In2Pd7Sr3 (R-3m, rhombohedral) by r²SCAN => mean Bader charge (Sr) 1.35 e, mean Bader charge (Pd) -0.68 e, mean Bader charge (In) 0.37 e
PtNiTa4 (P4/mcc, tetragonal) by r²SCAN => formation energy -0.34 eV/atom